First-principles data

Q: What does RPBE//rev-vdW-DF2 give for WO2Cl2(a) → WOCl2(a) + O(a) on Si-terminated t-WSi2(112) predosed to a coverage of 5.6 I atoms/nm² (cell cross-section 1.24 nm^2) (remark: the surface itself rearranges; the layer rearranges into a lower form than its reference; an adsorbed state may be short-lived; counts from the reactant's rearranged layer; the top may be too high, as its layer is in a higher form than the reactant's; may include a further rebuilding of the surface; the reactant is unbound in this method, so this means little)?
A: The E_TS − E_IS, with the adsorbed reactant as initial state is 0.71 eV.

Q: What does rev-vdW-DF2 give for the Hf(NH2)F2* fragmentation step giving HfF2* + NH2* on a HfN(100) slab with an Hf/N mixed termination (remark: this method missed its lab check)?
A: The E_TS − E_IS, with the adsorbed reactant as initial state is 1.06 eV.

Task: estimate the rev-vdW-DF2 result for the dissociation of adsorbed H2O into adsorbed OH and H on CH2CHCH2-precovered Mo(321) (2.7 CH2CHCH2 per nm²) (cell cross-section 1.11 nm^2) (remark: this method missed its lab check on clean surfaces' barriers; the layer rearranges into a higher form than its reference, and a lower one may exist).
Answer: E_TS − E_IS, with the adsorbed reactant as initial state 0.21 eV

Q: What does optB88-vdW//rev-vdW-DF2 give for the elementary step cyclo[C(CH3)CH(SiI2)CHCHCH]* → MeCp* + SiI2* on ScSi(010) with mixed Sc/Si termination (cell axes ordered c < a < b) (remark: the same calculation in rev-vdW-DF2 missed its lab check; a reactant or product has no intact minimum)?
A: The E_TS − E_IS, with the adsorbed reactant as initial state is 0.37 eV.

Task: estimate the optB88-vdW//rev-vdW-DF2 result for the reaction Si(CH3)2* → SiCH3* + CH3* on Al/Cu-terminated θ-CuAl2(101) (remark: the same calculation in rev-vdW-DF2 missed its lab check).
Answer: E_TS − E_IS, with the adsorbed reactant as initial state 1.07 eV

Task: estimate the RPBE//rev-vdW-DF2 result for the reaction Ru(C6H6)(chd)* → Ru(cyclo[CH2CHCHCHCHCH])(C6H6)* + H* on Ru(10-15) precovered with 5.9 O per nm² (1.69 nm² cell, chd: 1,3-cyclohexadiene) (remark: the layer rearranges into a higher form than its reference, and a lower one may exist; an adsorbate's ring lies on the surface, and has nearly left its metal; the barrier may be far too high, as the path may not begin at the reactant's lowest pose; the search may have missed a lower arrangement of the layer; the barrier may be too low, as DFT didn't follow the whole path).
Answer: E_TS − E_IS, with the adsorbed reactant as initial state 0.44 eV

Q: What does optB88-vdW//rev-vdW-DF2 give for CH3OH* → CH3* + OH* on rhodium(211) with a preadsorbed acac layer of 1.7 acac per nm² (1.78 nm² cell, acac: acetylacetonate) (remark: the same calculation in rev-vdW-DF2 missed its lab check on clean surfaces' barriers)?
A: The E_TS − E_IS, with the adsorbed reactant as initial state is 1.64 eV, the activation barrier for the back reaction starting from separately adsorbed products is 2.21 eV and the transition-state energy relative to the gas-phase reactant is 0.52 eV.

Q: What does r²SCAN+rVV10//rev-vdW-DF2 give for the reaction SiH3N(CH3)2* → N(CH3)2* + SiH3* on Si-terminated PtSi(011) (axes b < a < c) precovered with 15.8 Si per nm² (cell cross-section 1.58 nm^2) (remark: the same calculation in rev-vdW-DF2 missed its lab check on clean surfaces' barriers; the surface itself rearranges; the search may have missed a lower arrangement of the layer; DFT didn't follow the whole path)?
A: The E_TS − E_IS, with the adsorbed reactant as initial state is 0.24 eV, the transition-state energy relative to the gas-phase reactant is -0.92 eV and the transition-state energy relative to that on the clean surface, both referenced to the gas phase is 0.21 eV.

Q: What does rev-vdW-DF2 give for the reaction H2* → 2 H* on Si-terminated Mo3Si(110) precovered with 8.9 Si per nm² (1.35 nm² cell) (remark: this method missed its lab check on clean surfaces' barriers; DFT didn't follow the whole path)?
A: The E_TS − E_IS, with the adsorbed reactant as initial state is 0.41 eV, the activation barrier for the back reaction starting from separately adsorbed products is 1.14 eV and the transition-state energy relative to the gas-phase reactant is 0.34 eV.

Task: estimate the RPBE//rev-vdW-DF2 result for the reaction TaF5* → TaF4* + F* on Al-terminated Al3Ta(110) precovered with 7.2 CH3 per nm² (1.4 nm² cell) (remark: an adsorbed state may be short-lived; the layer has a lower arrangement that the search missed; the saddle has no imaginary mode on a rigid slab; the layer rearranges into a lower form than its reference; the reactant is unbound in this method, so this means little).
Answer: E_TS − E_IS, with the adsorbed reactant as initial state 0.28 eV

Q: What does optB88-vdW//rev-vdW-DF2 give for the reaction Ru(EtCp)* → Ru(cyclo[C(CH2CH2)CHCHCHCH])* + H* on Al/Ru-terminated RuAl(110) (remark: the same calculation in rev-vdW-DF2 missed its lab check)?
A: The E_TS − E_IS, with the adsorbed reactant as initial state is 0.75 eV.

Q: What does r²SCAN+rVV10//rev-vdW-DF2 give for the reaction SiCl4* → SiCl3* + Cl* on Si-terminated TaSi2(10-12) precovered with 3.9 N(CH3)2 per nm² (cell cross-section 1.53 nm^2) (remark: the same calculation in rev-vdW-DF2 missed its lab check on clean surfaces' barriers; the barrier may be too low, as DFT didn't follow the whole path)?
A: The E_TS − E_IS, with the adsorbed reactant as initial state is 1.48 eV and the transition-state energy relative to the gas-phase reactant is 1.05 eV.

Q: What does optB88-vdW//rev-vdW-DF2 give for Al(CH3)ClI* → Al(CH3)I* + Cl* on D0₂₃-ZrAl3(110), Al-terminated (remark: the same calculation in rev-vdW-DF2 missed its lab check)?
A: The E_TS − E_IS, with the adsorbed reactant as initial state is 0.11 eV and the transition-state energy relative to the gas-phase reactant is -1.88 eV.

Task: estimate the RPBE//rev-vdW-DF2 result for the decomposition of surface-bound Si2H6 to surface-bound SiH3SiH2 and H on Si-terminated CoSi2(111) bearing an EtCp precoverage of 3.4 per nm² (cell cross-section 1.49 nm^2) (remark: the layer has a lower arrangement that the search missed; the barrier may be too high, as the path starts above the reactants' lowest state; a lower path may have been missed; the reactant is unbound in this method, so this means little).
Answer: E_TS − E_IS, with the adsorbed reactant as initial state 2.98 eV

Task: estimate the optB88-vdW//rev-vdW-DF2 result for the splitting of surface-bound IrCl(CO)3 into surface-bound Ir(CO)3 and Cl on the Al/Ir-terminated (110) face of IrAl already carrying 3.9 C2H5 adsorbates per square nanometer (cell cross-section 1.02 nm^2) (remark: the same calculation in rev-vdW-DF2 missed its lab check on clean surfaces' barriers; the saddle has no imaginary mode on a rigid slab).
Answer: E_TS − E_IS, with the adsorbed reactant as initial state 0.28 eV

Q: What does RPBE//rev-vdW-DF2 give for the reaction TiF4* → TiF3* + F* on Al-terminated γ-TiAl(110) precovered with 8.8 CH3 per nm² (cell cross-section 1.37 nm^2) (remark: the surface itself rearranges; the layer rearranges into a higher form than its reference, and a lower one may exist; the layer has a lower arrangement that the search missed; the barrier may be too high, as the path starts above the reactants' lowest state; the search may have missed a lower arrangement of the layer; may include a further rebuilding of the surface; the layer is metastable; the reactant is unbound in this method, so this means little)?
A: The E_TS − E_IS, with the adsorbed reactant as initial state is 1.54 eV.

Task: estimate the optB88-vdW//rev-vdW-DF2 result for the surface reaction cyclo[CH(SiH)CHCHCHCH]* → cyclo[CH(Si)CHCHCHCH]* + H* over the Si-terminated (210) facet of HfSi (axes b < c < a) (remark: the same calculation in rev-vdW-DF2 missed its lab check).
Answer: E_TS − E_IS, with the adsorbed reactant as initial state 0.69 eV

Task: estimate the optB88-vdW//rev-vdW-DF2 result for SiClI2* → SiClI* + I* on the Si-terminated Mo5Si3(110) surface (remark: the same calculation in rev-vdW-DF2 missed its lab check; further bonds break past the saddle).
Answer: E_TS − E_IS, with the adsorbed reactant as initial state 0.16 eV

Q: What does optB88-vdW//rev-vdW-DF2 give for CH3NCH2* → CH2NCH2* + H* on the Al-terminated Ni2Al3(10-11) surface (remark: the same calculation in rev-vdW-DF2 missed its lab check)?
A: The E_TS − E_IS, with the adsorbed reactant as initial state is 0.75 eV and the transition-state energy relative to the gas-phase reactant is -1.84 eV.

Q: What does rev-vdW-DF2 give for the reaction Al(Me-amd)I2* → AlI2* + Me-amd* on Al/Cu-terminated η2-CuAl(001) (axes b < c < a) (Me-amd: N,N'-dimethylacetamidinate) (remark: this method missed its lab check)?
A: The E_TS − E_IS, with the adsorbed reactant as initial state is 0.60 eV and the transition-state energy relative to the gas-phase reactant is -2.14 eV.

Q: What does optB88-vdW//rev-vdW-DF2 give for the splitting of surface-bound CH3O into surface-bound CH3 and one oxygen adatom on the silicon/titanium-terminated (131) face of C54 TiSi2 (a-axis shortest, c-axis longest) (remark: the same calculation in rev-vdW-DF2 missed its lab check)?
A: The E_TS − E_IS, with the adsorbed reactant as initial state is 1.45 eV.

Task: estimate the RPBE//rev-vdW-DF2 result for the splitting of surface-bound SiHCl3 into surface-bound SiHCl2 and Cl on the Ni/Si-terminated (111) face of NiSi already carrying 2.6 PF3 adsorbates per square nanometer (cell cross-section 1.16 nm^2) (remark: the layer rearranges into a higher form than its reference, and a lower one may exist; the saddle is mainly another motion than the bond's breaking; the reactant is unbound in this method, so this means little).
Answer: E_TS − E_IS, with the adsorbed reactant as initial state 1.34 eV

Q: What does RPBE//rev-vdW-DF2 give for the reaction Al(N(CH3)2)2(dmap)* → Al(N(CH3)2)2* + dmap* on Al-terminated NiAl(100) (dmap: 1-dimethylamino-2-propoxide)?
A: The E_TS − E_IS, with the adsorbed reactant as initial state is 0.30 eV and the transition-state energy relative to the gas-phase reactant is -0.90 eV.

Task: estimate the optB88-vdW//rev-vdW-DF2 result for the dissociation of TiBr4* into TiBr3* and Br* on the Al-terminated Al3Ti(110) surface precovered with 17.1 Al atoms/nm² (cell cross-section 1.4 nm^2) (remark: the same calculation in rev-vdW-DF2 missed its lab check on clean surfaces' barriers; DFT didn't follow the whole path).
Answer: E_TS − E_IS, with the adsorbed reactant as initial state 0.05 eV and transition-state energy relative to the gas-phase reactant -0.75 eV